Calculated properties

amorphous As19Sb12Si9Se41.4Te18.6 was studied in DFT-HSE06 (remark: a learned potential made the glass), where its computed gap without tail states equals 1.915 eV.
amorphous Ge31Te41.4Se27.6 was studied in DFT-HSE06 (remark: a learned potential made the glass), where its computed gap without tail states equals 1.506 eV.
Within DFT-HSE06, amorphous Ge0.1Si0.18Sb0.17Se0.39S0.159 (remark: a learned potential made the glass) is found to have a computed gap without tail states of 2.183 eV.
amorphous Si0.17As0.11Se0.72 was studied in DFT-HSE06 (remark: a learned potential made the glass), where its computed gap without tail states equals 2.558 eV.
amorphous Si0.17Te0.257Se0.573 was studied in DFT-HSE06 (remark: a learned potential made the glass), where its computed gap without tail states equals 1.911 eV.
Within DFT-HSE06, amorphous As37Ge20Se29.2Te13.8 (remark: a learned potential made the glass) is found to have a computed gap without tail states of 1.712 eV.
amorphous Ge0.14Si0.18Se0.68 was studied in DFT-HSE06 (remark: a learned potential made the glass), where its computed gap without tail states equals 2.499 eV.
Within DFT-HSE06, amorphous Ge22Si11Te67 (remark: a learned potential made the glass) is found to have a computed gap without tail states of 1.380 eV.
amorphous Ge19Si9Ga6Se46.9Te19.1 was studied in DFT-HSE06 (remark: a learned potential made the glass), where its computed gap without tail states equals 1.920 eV.
Within r²SCAN+D3, amorphous Ge0.22Si0.16As0.11Se0.077S0.434 (remark: a learned potential made the glass) is found to have a computed gap without tail states of 1.954 eV.
amorphous As30Ge19S36.2Se14.8 was studied in r²SCAN+D3 (remark: a learned potential made the glass), where its computed gap without tail states equals 1.796 eV.